Simulation summary

With HSE06 on r2SCAN geometries, we obtain for an O atom (bonded to 3 Ga and 1 Zn at 1.85 to 2.43 Å) in amorphous InGaZnO4 of low density (5.53 g/cm³) (defect-free, quenched sample 7) (remark: such values missed their lab check; a learned potential made the glass) an electric quadrupole coupling constant C_Q of the O-17 nucleus of 3.34 MHz.